First-principles data

## Ag3 As1 O4 (P-43n)
r²SCAN results
electric field gradient Vzz at Ag: 14.4 ×10²¹ V/m²
silver electric field gradient (EFG) asymmetry parameter: 0.00
electric field gradient Vzz at As: 0.00 ×10²¹ V/m²
electric field gradient Vzz at O: 11.5 ×10²¹ V/m²
oxygen electric field gradient (EFG) asymmetry parameter: 0.00
absolute value of eQV_zz/h at the oxygen nucleus: 7.13 MHz

## Fe1 Mo1 P1 (P-62m)
r²SCAN results
electric field gradient Vzz at Mo: -7.52 ×10²¹ V/m²
molybdenum electric field gradient (EFG) asymmetry parameter: 0.20
absolute value of eQV_zz/h at the molybdenum nucleus: 4.00 MHz
highest ν_NQR(Mo): 1.19 MHz
electric field gradient Vzz at Fe: -1.14 ×10²¹ V/m²
iron electric field gradient (EFG) asymmetry parameter: 0.94

## Cs1 F6 K1 Pt1 (P-31c)
r²SCAN results
electric field gradient Vzz at Cs: -0.67 ×10²¹ V/m²
cesium electric field gradient (EFG) asymmetry parameter: 0.00
absolute value of eQV_zz/h at the cesium nucleus: 0.056 MHz
highest ν_NQR(Cs): 0.012 MHz
electric field gradient Vzz at K: 2.42 ×10²¹ V/m²
potassium electric field gradient (EFG) asymmetry parameter: 0.00

## YTiGe (I4/mmm)
r²SCAN results
electric field gradient Vzz at Ge: 0.64 ×10²¹ V/m²
germanium electric field gradient (EFG) asymmetry parameter: 0.00
absolute value of eQV_zz/h at the germanium nucleus: 3.02 MHz
highest ν_NQR(Ge): 0.503 MHz

## YScAu4Zn2 (R-3m)
r²SCAN results
electric field gradient Vzz at Y: -1.61 ×10²¹ V/m²
yttrium electric field gradient (EFG) asymmetry parameter: 0.00
electric field gradient Vzz at Sc: -0.42 ×10²¹ V/m²
scandium electric field gradient (EFG) asymmetry parameter: 0.00
absolute value of eQV_zz/h at the scandium nucleus: 2.23 MHz
highest ν_NQR(Sc): 0.478 MHz

## C1 Ni1 Y1 (P42/mmc)
r²SCAN results
electric field gradient Vzz at Y: -5.04 ×10²¹ V/m²
yttrium electric field gradient (EFG) asymmetry parameter: 0.00
electric field gradient Vzz at Ni: -4.54 ×10²¹ V/m²
nickel electric field gradient (EFG) asymmetry parameter: 0.58
absolute value of eQV_zz/h at the nickel nucleus: 17.8 MHz
highest ν_NQR(Ni): 9.39 MHz

## Bi2 K2 Sc2 Se1 (I4/mmm)
r2SCAN+rVV10 results
electric field gradient Vzz at K: -1.20 ×10²¹ V/m²
potassium electric field gradient (EFG) asymmetry parameter: 0.00
absolute value of eQV_zz/h at the potassium nucleus: 1.74 MHz
highest ν_NQR(K): 0.871 MHz
electric field gradient Vzz at Sc: -3.94 ×10²¹ V/m²
scandium electric field gradient (EFG) asymmetry parameter: 0.86

## As1 Ir1 K1 O6 (P312)
r²SCAN results
electric field gradient Vzz at K: -2.80 ×10²¹ V/m²
potassium electric field gradient (EFG) asymmetry parameter: 0.00
absolute value of eQV_zz/h at the potassium nucleus: 4.09 MHz
highest ν_NQR(K): 2.04 MHz
electric field gradient Vzz at As: 2.40 ×10²¹ V/m²
arsenic electric field gradient (EFG) asymmetry parameter: 0.08

## O3 Sc1 Y1 (Imma)
r²SCAN results
electric field gradient Vzz at Y: -10.1 ×10²¹ V/m²
yttrium electric field gradient (EFG) asymmetry parameter: 0.60
electric field gradient Vzz at Sc: 2.89 ×10²¹ V/m²
scandium electric field gradient (EFG) asymmetry parameter: 0.83
absolute value of eQV_zz/h at the scandium nucleus: 15.4 MHz
highest ν_NQR(Sc): 3.05 MHz

## Ca2 In3 Si2 (C2/m)
r²SCAN results
electric field gradient Vzz at Ca: 0.85 ×10²¹ V/m²
calcium electric field gradient (EFG) asymmetry parameter: 0.57
absolute value of eQV_zz/h at the calcium nucleus: 0.838 MHz
highest ν_NQR(Ca): 0.173 MHz
electric field gradient Vzz at Si: -1.75 ×10²¹ V/m²
silicon electric field gradient (EFG) asymmetry parameter: 0.83

## Am1 C1 O5 Rb1 (P63/mmc)
r²SCAN results
electric field gradient Vzz at Rb: -0.29 ×10²¹ V/m²
rubidium electric field gradient (EFG) asymmetry parameter: 0.79
absolute value of eQV_zz/h at the rubidium nucleus: 0.952 MHz
highest ν_NQR(Rb): 0.524 MHz
electric field gradient Vzz at C: 2.94 ×10²¹ V/m²
carbon electric field gradient (EFG) asymmetry parameter: 0.05

## Cl6 Hg1 Na1 Pa1 (P-31c)
r2SCAN+rVV10 results
electric field gradient Vzz at Na: 0.167 ×10²¹ V/m²
sodium electric field gradient (EFG) asymmetry parameter: 0.00
absolute value of eQV_zz/h at the sodium nucleus: 0.419 MHz
highest ν_NQR(Na): 0.210 MHz
electric field gradient Vzz at Pa: 2.59 ×10²¹ V/m²
protactinium electric field gradient (EFG) asymmetry parameter: 0.00